InGaZnO4 (amorphous, quench rate = 3 K/ps), O atom (neighbours Ga at 1.81 Å (which has 4 O), In at 2.15 Å (5 O), In at 2.17 Å (7 O)), defect-free, melt-quenched sample 6, broadened by 1 eV, energy scale aligned to the experimental peak of ZnO
functional: r²SCAN with a full core hole
remark: not checked against measurements; a learned potential made the glass
cross section at the 1st of 3 maxima in the O K-edge NEXAFS spectrum: 1.03 Mb
maximum cross-section σ_max of O K-edge absorption peak 2 of 3: 0.66 Mb
peak absorption cross section σ_peak at the oxygen K edge (3rd peak out of 3): 0.40 Mb

amorphous In-Ga-O with In:Ga = 1:5, mean spectrum of 8 random O atoms, defect-free, melt-quenched sample 1, broadened by 1 eV, energy scale aligned to the experimental peak of ZnO
functional: LAK with a full core hole on r²SCAN geometries
remark: not checked against measurements; a learned potential made the glass
cross section at the 1st of 2 maxima in the O K-edge NEXAFS spectrum: 1.10 Mb
maximum cross-section σ_max of O K-edge absorption peak 2 of 2: 0.69 Mb